Q: What does r²SCAN+rVV10 give for the band of the O-H stretch of OH bonded to Si (2 modes per cell) at the reacting site before the step O-H* + HfCp(NMe2)3 → O-Hf(C5H5)(NMe2)2* + HNMe2 on (101) surface of α-cristobalite SiO<sub>2</sub> with 4.9 Q³ silanols/nm² (A<sub>cell</sub> = 1.6 nm²)?
A: The mean length of the stretching bonds is 0.964 Å and the Cartesian force constant between the bond's two atoms (along the bond) is 48.9 eV/Å².

Task: estimate the rev-vdW-DF2 result for the band of the symmetric C-H stretch of CH3 bonded to C (one mode per cell) at the reacting site after the step Si-H* + Si(nPr)(OMe)3 → Si-Si(nPr)(OMe)2* + MeOH on Si(100)-(2×1), with one H on each dimer atom (1.2 nm² cell) (remark: the product may have lower forms).
Answer: mean length of the stretching bonds 1.103 Å